Computed values

formula & space group & case & method & remark & result \\
\hline
Th2Al2C3 & Pnnm & - & DFT-PBEsol & - & theoretical E$_g$ 0.00 eV \\
AlInAsSb & R3m & $\mathrm{Te_{Sb}}$ defect (next to 1 Al and 3 In), 1-in-8 replacement & DFT (r2SCAN) & - & lattice parameter a 4.345 Å; lattice parameter c 42.84 Å; mean distance between the dopant and its 4 nearest neighbours 2.837 Å; atomic volume change ΔΩ/Ω$_0$ 0.998 % \\
Nb2V3Fe & P63/mmc & (10-10) surface, 8.6 Å film & hybrid DFT (HSE06) & - & theoretical E$_g$ 0.00 eV \\
YCuO3 & Pnma & neutral O vacancy (next to 1 Cu), 40-atom cell & DD-RSH-CAM & doubtful: a hybrid seldom loses a moment, so this one has probably kept a false state from its start & theoretical largest spacing between adjacent energy levels near the Fermi level 1.317 eV; theoretical energy of the lowest unoccupied state relative to the highest occupied state 0.661 eV; total spin moment m$_s$ of the cell 0.000 μ_B; maximum site-projected spin moment 0.839 μ_B \\
InAlS2 & Ima2 & - & PET-MAD-S 1.6 (machine-learned potential) & - & lowest zone-centre optic mode frequency (negative when imaginary) 35.21 cm^-1 \\
Co$_2$Ir & P$\bar{6}$m2 & - & DFT (r2SCAN) & not the ground state & net magnetic moment μ 1.44 Bohr magnetons per atom \\
SrLa3Ti4O12 & Pmm2 & N substituting for O (site 2 of 6), 1 in 24 & SevenNet-l3i5 (machine-learned potential) & - & substitution energy E$_{sub}$ 2.61 eV \\
Cd$_3$Se$_2$Te & Fdd2 & (010) slab, thickness t = 6.6 Å & PET-OMat-S+D3(BJ) (machine-learned potential) & - & surface energy γ 0.42 J/m2 \\
CuBC$_4$N$_4$ & P$\bar{4}$3m & $\mathrm{Hg_{B}}$ defect, 1-in-4 replacement & DFT-PBEsol & - & theoretical largest spacing between adjacent energy levels near the Fermi level 3.130 eV; theoretical energy of the lowest unoccupied state relative to the highest occupied state 0.000 eV \\
MoWS2Se2 & P2/m & - & HSE06+D3 & - & median optical transition energy E$_{med}$ 5.184 eV; ΔH$_{mix}$ relative to WSSe (Pnnm) and MoSSe (Pnnm) -3.004 meV per atom \\
AlGaS$_2$Se & Cm & (010) slab, thickness t = 11.2 Å & WC & - & electron affinity χ 3.94 eV \\
Ni$_5$Pt$_2$Co$_2$ & C2/m & (100) slab, thickness t = 10.2 Å & DFT-PBEsol & - & net magnetic moment μ 0.88 Bohr magnetons per atom \\
MgRh2PtB & P4/mmm & neutral B vacancy, 30-atom cell & SOGGA11 & - & electronic density of states near the Fermi level (within about 0.4 eV) 0.804 states/eV per atom \\
ilmenite-type MgGeO3 & R-3 & W substituting for Mg, 1 in 8 & WC & doubtful: the moment doesn't fit the electron count, so bands are partly filled on this k-mesh & total spin moment m$_s$ of the cell 2.518 μ_B; maximum site-projected spin moment 1.708 μ_B \\
TaMo2ReSe8 & Pmm2 & neutral Se vacancy (next to 2 Mo and 1 Re), 24-atom cell & r2SCAN+rVV10 & doubtful & spin polarization near the Fermi level -5.30 %; total spin moment m$_s$ of the cell 0.808 μ_B \\
In2GaN3 & P31m & neutral In vacancy (site 2 of 2), 36-atom cell & hybrid DFT (HSE06) & - & total spin moment m$_s$ of the cell 3 μ_B; maximum site-projected spin moment 0.571 μ_B \\
Sn$_2$Cu$_3$Pd$_4$ & C2/m & (100) slab, thickness t = 8.0 Å & hybrid DFT (HSE06) & doubtful: it includes the strain energy of another functional's geometry & surface energy γ 1.37 J/m2 \\
AlInCaF$_6$ & P312 & - & DFT (r2SCAN) & - & lattice parameter a 5.573 Å; lattice parameter c 5.644 Å \\
A15 PtNb$_3$ & Pm$\bar{3}$n & $\mathrm{Mg_{Pt}}$ defect, 1-in-8 replacement & SCAN+rVV10 & doubtful: it includes the strain energy of another functional's geometry & substitution energy E$_{sub}$ 2.97 eV \\
NiPdPtFe & R3m & (11$\bar{2}$0) slab, thickness t = 5.3 Å & DFT-PBEsol & - & net magnetic moment μ 1.11 Bohr magnetons per atom \\
RuTa & - & (010) film, thickness ~10 Å, Cu replacing the outermost Ru atoms & HSE12s & - & electronic density of states near the Fermi level (within about 0.2 eV) 0.542 states/eV per atom \\
CoRuLaB$_2$ & I$\bar{4}$m2 & $\mathrm{La_{Co}}$[0] defect, cell size N$_{atoms}$ = 25 & hybrid DFT (HSE06) & - & electronic density of states near the Fermi level (within about 0.4 eV) 0.300 states/eV per atom \\
Co2Pd3Ni4 & C2/m & (001) surface, 11.0 Å film & SevenNet-0 (machine-learned potential) & - & surface energy γ 1.64 J/m2 \\
PtNi$_3$Nb$_8$ & C2/m & - & MACE-MPA-0 (machine-learned potential) & - & bulk modulus B 191 GPa \\
In$_2$ScYN$_4$ & I$\bar{4}$m2 & (100) slab, thickness t = 9.4 Å & N12-SX & - & theoretical lowest direct bandgap 2.170 eV \\
TiV3C2P2 & P3m1 & neutral V vacancy (site 2 of 3), 32-atom cell, from the pure elements & DFT-PBEsol & - & formation enthalpy 4.35 eV \\
La$_2$Sr & I4/mmm & (110) slab, thickness t = 13.2 Å & WC & doubtful & electronic density of states near the Fermi level (within about 0.2 eV) 1.624 states/eV per atom \\
Cr$_2$S$_3$Se & P3m1 & $\mathrm{V_{Se}}$[0] defect, cell size N$_{atoms}$ = 24 & SCAN+rVV10 & doubtful & maximum site-projected spin moment 2.230 μ_B \\
RhMgSr$_2$O$_6$ & I4/m & - & MACE-MPA-0 (machine-learned potential) & not the ground state & volume 12.7 Å^3/atom \\
Co3PtNi2 & C2/m & - & r2SCAN+rVV10 & - & electronic density of states near the Fermi level (within about 0.2 eV) 0.965 states/eV per atom; spin polarization near the Fermi level -69.15 %; maximum site-projected spin moment 2.040 μ_B \\
In$_2$CuS$_2$Se$_2$ & C2 & $\mathrm{Se_{Cu}}$[0] defect, cell size N$_{atoms}$ = 35 & hybrid DFT (HSE06) & - & electronic density of states near the Fermi level (within about 0.4 eV) 0.401 states/eV per atom \\
IrBa$_2$O$_4$ & I4/mmm & $\mathrm{Te_{Ir}}$ defect, 1-in-5 replacement & SOGGA & - & electronic density of states near the Fermi level (within about 0.4 eV) 0.390 states/eV per atom \\